DFT results

According to WC, the (1 0 0) surface of AgIn2SnSr (I4mm, #107) (9.2 Å film) (remark: doubtful) has a near-Fermi-level density of states (DOS, window half-width ≈ 0.2 eV) of 0.525 states/eV per atom.
According to DFT (LDA), AlGaInN4Sc (Pm, #6) has a ScIn2AlN4–ScGa2AlN4 mixing energy (Pm endmembers as reference) of 33.76 meV atom⁻¹.
At the hybrid DFT (HSE06) level, Co2Ga3Ti3 (P-62m, #189) shows a near-Fermi-level density of states (DOS, window half-width ≈ 0.2 eV) of 0.227 states/eV per atom.
According to DFT (PBEsol), lithium substituting for germanium (site 2 of 2) in Ge2O6TiZr (R3m, #160) (1 in 6) (remark: doubtful) has a M_tot per cell of 0.125 μB and a largest local spin magnetic moment μ_spin of 0.030 μB.
At the DFT (LDA) level, the (0 0 1) surface of AgHfNb (P4/nmm, #129) (9.6 Å film) (remark: doubtful: it includes the strain energy of another functional's geometry) shows a surface formation energy of 3.4 J m⁻².
At the DFT (PBEsol) level, C2GaZr4 (Cmcm, #63) shows a near-Fermi-level density of states (DOS, window half-width ≈ 0.4 eV) of 0.515 states/eV per atom.
According to DFT (r2SCAN), Ca2Mn2NP2 (C2/m, #12) has an atomic volume of 16 Å³ per atom.
According to DFT (PBEsol), a (11-20) slab of AlCoRh2 (about 8 Å thick, with Ni for the outermost Al) has a near-Fermi-level density of states (DOS, window half-width ≈ 0.2 eV) of 1.378 states/eV per atom, a spin polarisation near the Fermi level of -18.39 % and a largest local spin magnetic moment μ_spin of 1.722 μB.